Calculations on the reaction O-H* + Ru(C6H6)(chd) → O-Ru(chd)(C6H6·H)* (Ru(C6H6)(chd) = (benzene)(1,3-cyclohexadiene)ruthenium) on OH-terminated amorphous TiO<sub>2</sub> (4.1 OH nm⁻²) (lateral cell area 1.46 nm², under 10 Pa of gas) with transition-state theory on optB88-vdW//r2SCAN+rVV10 (remark: r2SCAN+rVV10 missed its lab check on sticking probabilities; a lower path may exist; one patch of a glass that a learned potential made; the product can fall back, so it assumes a further step that takes 1 s; with estimated vibrations) yield a log10 of the net turnover frequency in s⁻¹ at 150 °C, neglecting competing reactions of -3.3, a log10 of the net turnover frequency in s⁻¹ at 250 °C, neglecting competing reactions of -5.3, a log10 of the net turnover frequency in s⁻¹ at 350 °C, neglecting competing reactions of -7.0 and a log10 of the net turnover frequency in s⁻¹ at 450 °C, neglecting competing reactions of -8.2.